Calculated properties

At the r²SCAN level, monoclinic Hf1 Lu7 O24 V8 (space group Pm) (remark: the magnetic order is undecided) shows a net moment of 0.01 μB per atom.

At the r²SCAN level, monoclinic N6 Nb5 (space group C2/m) shows a net moment of 0.00 μB per atom.

At the r²SCAN level, hexagonal dinickel silicide (Ni2Si) (space group P-62m) shows a net moment of 0.00 μB per atom.

At the r²SCAN level, Sr3Pd4H12 (space group P-6m2) shows a net moment of 0.00 μB per atom.

According to r²SCAN, Sr3NiCu2 (space group Pnma) has a net moment of 0.00 μB per atom.

According to r²SCAN, Lu3HfV4O12 (space group Pm) has a net moment of 0.00 μB per atom.

According to r²SCAN, orthorhombic Al1 Ge1 Mo1 (space group Cmcm) has a net moment of 0.00 μB per atom.

According to r2SCAN+rVV10, Be6HgH12 (space group R-3) has a net moment of 0.00 μB per atom.